Compound  Symmetry  Theory  Remark  Result
Pd9ScY2  P4/mmm, tetragonal  r2SCAN  -  real permittivity ε′ at 633 nm 20; dielectric loss factor ε″ at 633 nm wavelength 16
C1b MnPtSn  -  r2SCAN  metallic, and in good metals electrons carry most of the heat  PBEsol Wiedemann-Franz electronic thermal conductivity κ_el at 300 K 76 W m-1 K-1; ratio of bulk to shear moduli (K/G) 3.76; longitudinal acoustic velocity 3.90 km s⁻¹; transverse elastic wave velocity v_t 1.73 km s⁻¹; average sound speed v_avg 1.95 km s⁻¹; Debye characteristic temperature 214 K; κ_ph,min 0.56 W m-1 K-1
LiO8  R-3m, rhombohedral  r2SCAN+rVV10  -  mean atoms-in-molecules (AIM) basin volume for Li 3.0 Å^3; mean atoms-in-molecules (AIM) basin volume for O 12.7 Å^3
AgCFeY2  P4/mmm, tetragonal  r2SCAN  -  yttrium 4d occupation number per atom 2.1; band center ε_4d − E_F of occupied Y states -2.21 eV; iron 3d occupation number per atom 6.7; band center ε_3d − E_F of occupied Fe states -2.34 eV; silver 4d occupation number per atom 9.7; band center ε_4d − E_F of occupied Ag states -5.20 eV